Q: What does PBEsol on r2SCAN+rVV10 geometries give for a shorted capacitor of wurtzite Al0.67Sc0.33N (0001) on Pt(111) and under Al(111) (8 cation planes thick, ordered alloy with zigzag chains of the rarer cation, fcc Pt and fcc Al strained to fit the film, abrupt single-domain model, at the top electrode) (remark: the same calculation in r2SCAN+rVV10 missed its lab check; an electrode reconstructed; includes any change in the interface's bonding)?
A: The change in the electron barrier on polarization switching (pointing away from the electrode minus toward it) is 0.09 eV.

Task: estimate the HSE06 on r2SCAN geometries result for an O atom (bonded to 3 In and 1 Ga at 1.89 to 2.52 Å) in InGaZnO₄ in the amorphous state (defect-free, quenched sample 1) (remark: such values missed their lab check; a learned potential made the glass).
Answer: quadrupole coupling C_Q of ¹⁷O 3.60 MHz

Q: What does HSE06 band edges on the r2SCAN+rVV10 line-up give for a shorted capacitor of wurtzite Al0.67Sc0.33N (0001) between Al(111) electrodes (8 cation planes thick, ordered alloy with zigzag chains of the rarer cation, fcc Al strained to fit the film, abrupt single-domain model, with 1/3 F added for each outermost cation at its top interface, polarized toward the top interface) (remark: this method missed its lab check; an electrode reconstructed)?
A: The electron barrier (interface that the polarization points away from) is 1.11 eV, the electron barrier (interface that the polarization points toward) is 1.04 eV, the hole barrier (interface that the polarization points away from) is 3.01 eV and the hole barrier (interface that the polarization points toward) is 3.08 eV.

Task: estimate the r2SCAN+rVV10//rev-vdW-DF2 result for the formation of Al(N(CH₃)₂)F* and F* from Al(N(CH₃)₂)F₂* on the Al₃Ti(110) surface terminated by aluminum (remark: the same calculation in rev-vdW-DF2 missed its lab check).
Answer: activation barrier from the adsorbed reactant 0.73 eV and energy of the transition state relative to the gas-phase reactant -2.02 eV